ordered In2.5Al0.5N2As (space group P3m1, No. 156)
functional: DFT-r2SCAN
energy of formation: -0.13 eV per atom

CuMo2Ti3 (space group P4/mmm, No. 123)
functional: DFT-PBEsol
volume: 14.9 Å³ per atom